Simulation summary

Task: estimate the Boltzmann equation in PET-OMat, on a structure that the potential relaxed and DFT didn't result for VSbO4 in I41md (temperature: 300, grain: 50).
Answer: mode-averaged relative phonon linewidth ⟨Γ/ω⟩ (MLFF + BTE, 300 K) 0.84 %, κ$_C$/(κ$_P$ + κ$_C$) at 300 K (phonon BTE, ML potential) 1.76 %, four-phonon scattering fraction for heat-carrying phonons at 300 K (BTE, MLIP) 2.6 % and MFP below which phonons contribute 50% of κ$_{lat}$ at 300 K (ML potential, BTE) 77.0 nm

Task: estimate the GGA-PBEsol result for a (211)-oriented AlIr$_4$Mg$_3$ surface in Im$\bar{3}$m.
Answer: surface energy σ 2.25 J/m^2

Task: estimate the r2SCAN meta-GGA result for Pt$_3$La$_8$Te$_5$ in R$\bar{3}$m.
Answer: width of the hyperbolic energy window 0.00 eV, C* (CIE L*C*h) 16, L* 52, a* (redness/greenness) 0.00, b* (yellowness/blueness) -16 and minimum plasma energy over polarizations 1.35 eV

Q: What does r2SCAN+rVV10 give for In$_4$NbS$_2$ in P$\bar{3}$m1?
A: The magnetic moment is 0.00 μB per atom.

Task: estimate the DD-r2SCANH with spin-orbit coupling result for Cs$_4$Te$_3$SeS$_2$ in P1.
Answer: calculated E$_{gap}$ 2.01 eV

Task: estimate the r2SCAN meta-GGA result for AgNb$_3$ in Cmmm.
Answer: volumetric mass density 9.04 g/cm^3, decomposition energy (negative if stable) 66 meV per atom, cohesive energy per atom 5.48 eV/atom and density of states at the Fermi level 0.67 per eV per atom

Q: What does a fit to the RPA's screening (on r2SCAN's bands) give for RbNaHgSnTe4 in I-4?
A: The inverse screening radius is 1.07 Å⁻¹.

Q: What does GGA-PBEsol give for AlTiHfN in P6$_3$mc?
A: The volume per atom is 14.2 Å3/atom.

Q: What does r2SCAN+rVV10 give for Pt$_4$Ge$_3$As$_2$Te$_3$ in R3?
A: The magnetic moment is 0.00 μB per atom.

Q: What does r2SCAN+rVV10 give for CrSiS3 in P-1?
A: The volumetric mass density is 3.07 g/cm^3, the decomposition energy (negative if stable) is 130 meV per atom and the cohesive energy per atom is 4.29 eV/atom.

Q: What does HSE06 hybrid DFT give for MgTe$_8$ in C2?
A: The calculated E$_{gap}$ is 0.96 eV.

Q: What does r2SCAN meta-GGA give for Ag$_4$Lu in I4/m?
A: The intrinsic (phonon-limited) resistivity along the easy transport direction at 300 K is 8.26 μΩ cm, the maximum-to-minimum directional resistivity ratio is 1.11, the phonon-limited resistivity at 77 K from the Ziman formula (r2SCAN) is 1.79 μΩ cm, the phonon-limited temperature coefficient of resistivity α (r2SCAN, 300 K) is 0.346 % per K, the r2SCAN Drude scattering time τ at 300 K is 21.9 fs and the ħω_p (r²SCAN) is 5.02 eV.